Computed values

* BaCaZn, (100) film, about 14 Å thick (on the ordered crystal's own axes), with Sr for the outermost Ca: vdW-DF3-opt2 work function 2.94 eV
* TlGeF2Br (P21/m), sheet, 1 layer: HISS+SOC (remark: doubtful: the cell may not be fully relaxed) computed band gap 4.04 eV